{"formula": "La6PSb5", "sg": "C2/m, No. 12", "case": "Y_La (site 2 of 2), 1 in 18", "xc": "HISS", "DOS near E_F (about ±0.4 eV) [states/eV per atom]": 0.084}
{"formula": "Zr4RhGe", "sg": "I422", "case": "Nb substituting for Zr, 1 in 16", "xc": "HSE06", "DOS near E_F (about ±0.4 eV) [states/eV per atom]": 0.736}
{"formula": "Ta2NbSb", "sg": "P42/mmc, No. 131", "xc": "LDA", "DOS near E_F (about ±0.4 eV) [states/eV per atom]": 0.593}
{"formula": "TiPt6Sn", "sg": "P4/mmm", "case": "neutral Ti vacancy, 32-atom cell", "xc": "r2SCAN", "DOS near E_F (about ±0.4 eV) [states/eV per atom]": 0.507}
{"formula": "LaV2Si2C", "sg": "P4/mmm, No. 123", "case": "neutral v_C, 24-atom cell", "xc": "HSEsol", "DOS near E_F (about ±0.4 eV) [states/eV per atom]": 0.416}
{"formula": "V2Mn3Al", "sg": "P4/mmm, No. 123", "case": "Ni_Mn (next to 6 Mn and 8 V), 1 in 12", "xc": "r2SCAN", "remark": "doubtful", "DOS near E_F (about ±0.4 eV) [states/eV per atom]": 0.609, "spin polarization around the Fermi energy [%]": -61.80, "net spin magnetisation per cell [μB]": 5.307, "largest on-site spin moment [μB]": 2.188}
{"formula": "Ru4NiAl2Ge3", "sg": "Cm, No. 8", "xc": "r2SCAN", "DOS near E_F (about ±0.4 eV) [states/eV per atom]": 0.373, "E_mix (ref. Ru4NiGe5 and Ru4NiAl5, both C2/m) [meV per atom]": -47.59}
{"formula": "Cu3AsS4", "sg": "P-43m, No. 215", "case": "Te_Cu, 1 in 12", "xc": "PBEsol", "DOS near E_F (about ±0.4 eV) [states/eV per atom]": 0.418}
{"formula": "Hf5Zr3C8", "sg": "P3m1", "xc": "rev-vdW-DF2", "DOS near E_F (about ±0.4 eV) [states/eV per atom]": 0.183}
{"formula": "TiPd7", "sg": "C2/m, No. 12", "case": "Cd_Pd (next to 12 Pd), 1 in 28", "xc": "PBEsol", "remark": "doubtful: it relaxed to a cell whose proportions differ from the given one's by over 8%", "DOS near E_F (about ±0.4 eV) [states/eV per atom]": 0.813}
{"formula": "Mn2Al3Ga3", "sg": "C222, No. 21", "xc": "HISS", "DOS near E_F (about ±0.4 eV) [states/eV per atom]": 0.331, "spin polarization around the Fermi energy [%]": -11.43, "largest on-site spin moment [μB]": 4.245}
{"formula": "Na2MnSnO4", "sg": "P2/m, No. 10", "case": "neutral V_Mn, 32-atom cell", "xc": "N12", "DOS near E_F (about ±0.4 eV) [states/eV per atom]": 0.103, "spin polarization around the Fermi energy [%]": 24.51, "net spin magnetisation per cell [μB]": 12.79, "largest on-site spin moment [μB]": 4.233}
{"formula": "SrLaAs2O8", "sg": "I-4", "case": "Sn substituting for As (site 1 of 2), 1 in 4", "xc": "PBEsol", "DOS near E_F (about ±0.4 eV) [states/eV per atom]": 0.849}
{"formula": "Y6AsSe5", "sg": "C2/m", "xc": "LDA", "DOS near E_F (about ±0.4 eV) [states/eV per atom]": 0.453}
{"formula": "SrMg4AgZn2", "sg": "R-3m", "case": "neutral Mg interstitial, 32-atom cell", "xc": "r2SCAN", "remark": "doubtful", "DOS near E_F (about ±0.4 eV) [states/eV per atom]": 0.399}
{"formula": "Mg4Pt2Ag", "sg": "R-3m, No. 166", "case": "Ni_Ag, 1 in 4", "xc": "LDA", "DOS near E_F (about ±0.4 eV) [states/eV per atom]": 0.355}
{"formula": "YScRhNi", "sg": "F-43m", "case": "Nb substituting for Sc, 1 in 8", "xc": "SOGGA", "DOS near E_F (about ±0.4 eV) [states/eV per atom]": 0.691}
{"formula": "YRhPt2", "sg": "P4/mmm", "case": "neutral Pt vacancy, 32-atom cell", "xc": "HISS", "DOS near E_F (about ±0.4 eV) [states/eV per atom]": 0.613}
{"formula": "D022 TaPd3", "sg": "I4/mmm", "case": "Ca substituting for Pd (site 2 of 2), 1 in 27", "xc": "vdW-DF3-opt1", "DOS near E_F (about ±0.4 eV) [states/eV per atom]": 0.480}
{"formula": "AgTlRhF6", "sg": "P312, No. 149", "xc": "PBEsol", "DOS near E_F (about ±0.4 eV) [states/eV per atom]": 0.673, "spin polarization around the Fermi energy [%]": -34.77, "largest on-site spin moment [μB]": 0.452}
{"formula": "PtAu4", "sg": "I4/m, No. 87", "xc": "HSE06", "DOS near E_F (about ±0.4 eV) [states/eV per atom]": 0.264}
{"formula": "PbIn2O4", "sg": "C2/m, No. 12", "xc": "PBEsol", "DOS near E_F (about ±0.4 eV) [states/eV per atom]": 0.181}
{"formula": "Ti2C", "sg": "I41/amd, No. 141", "case": "Zn_Ti, 1 in 16", "xc": "r2SCAN", "DOS near E_F (about ±0.4 eV) [states/eV per atom]": 0.554}
{"formula": "Co6AgCu7", "sg": "Amm2, No. 38", "case": "Pt_Co (site 3 of 6), 16.7% Pt", "xc": "PBEsol", "DOS near E_F (about ±0.4 eV) [states/eV per atom]": 0.779, "spin polarization around the Fermi energy [%]": -49.63, "net spin magnetisation per cell [μB]": 7.79, "largest on-site spin moment [μB]": 1.651}